Simulation summary

monoclinic LiBaAlF$_6$ [P2$_1$/c] by r2SCAN → convex hull distance ΔE$_{hull}$ 0.0 meV atom⁻¹, atomisation energy per atom 5.26 eV/atom, ρ$_{calc}$ 4.12 g/cc